Simulation summary

When MnTa(PO4)3 (R-3) is calculated with r2SCAN+U, the magnetic moment is 0.00 μ_B/atom. We ran r2SCAN meta-GGA on HfFeAl (P-62m) and found that its magnetic moment is 0.10 μ_B/atom. We ran r2SCAN meta-GGA on Lu2Hf3Ta2O14 (C2/m) and found that its magnetic moment is 0.00 μ_B/atom. We ran r2SCAN meta-GGA on GeSi (P3112) and found that its magnetic moment is 0.00 μ_B/atom.